Computed values

HSE06 predicts that the (001) surface of CeAgSi2 (space group Cmcm) (4.1 Å film) has a calculated VBM–CBM gap of 0.00 eV.